Crystal; System; Method; Remark; Result
isolated slab with 6 metal-atom layers built from bulk ferroelectric Pca21 ZrO2 in the (001) orientation; polar direction c, 1×2 lateral cell, positive face capped with 2 OH⁻ and negative face with 2 H⁺, 2 La atoms on the Zr sublattice and 1 vacant O site per 53 Å² cell, dopants confined to the outermost cation layer of the negative-polarity face; PBEsol on r2SCAN+rVV10 geometries; not checked against measurements; reaction energy for La doping that consumes hexagonal La2O3 and yields monoclinic ZrO2 -0.689 eV per La
isolated slab with 6 metal-atom layers built from bulk ferroelectric Pca21 HfO2 in the (111) orientation; Ps ∥ c, OH⁻-covered positive face and H⁺-covered negative face (1 each), 2 La on Hf and 1 V_O per 45 Å² cell, dopants in the surface cation layer under the H⁺; r2SCAN+rVV10; "not checked against measurements; includes a lasting rearrangement of the host"; reaction energy for La doping that consumes hexagonal La2O3 and yields monoclinic HfO2 -0.657 eV per La
T-phase (P42/nmc) Hf0.5Zr0.5O2 (101) film with 6 layers of metal ions and vacuum on both sides; indexed on a 3.6 × 3.6 × 5.2 Å cell, Hf and Zr in alternate planes, bare, doped with 1 La for Hf and 1 F for O per 45 Å² cell, dopants in the middle layers; r2SCAN+rVV10; "not checked against measurements; the doped film is only metastable"; "E_sol, La from hexagonal La2O3 and HF, monoclinic HfO2 and H2O given off -0.869 eV per La; magnitude of the change in the vacuum-level step ΔE_vac due to doping 0.20 eV"
a free-standing (101) film of 6 cation layers cut from anatase (I41/amd) TiO2; 2×1 cell, bare, doped with 1 La for Ti and 1 interstitial H per 39 Å² cell, dopants in the second cation layer; PBEsol on r2SCAN+rVV10 geometries; not checked against measurements; "solution energy (taking up hexagonal La2O3 and H2O and giving off rutile TiO2) 1.218 eV per La; doping-induced change in the vacuum level difference (dopant-side surface minus opposite surface) -0.15 eV"